Pt$_{2}$HfNbSe$_{8}$ (space group C2/m)
functional: HSE
calculated electronic band gap: 0.00 eV

Au5AgP (space group P4/mmm)
functional: TASK
optical reflectance for 589 nm light: 66.56 %
refractive index at 589 nm: 2.023
Im(ñ) at 589 nm: 3.881
refractive index at 193 nm: 1.384
Im(ñ) at 193 nm: 1.661

brownmillerite In$_{2}$Sr$_{2}$O$_{5}$ (space group Ima2)
functional: B1WC
calculated electronic band gap: 2.18 eV

FeYC$_{2}$ (space group Cc)
functional: PBEsol+DMFT
highest long-lived on-site d-electron moment in the paramagnetic (PM) phase: 0.516 Bohr magnetons
largest instantaneous d-shell magnetic moment: 1.803 Bohr magnetons
quasiparticle mass enhancement: 1.628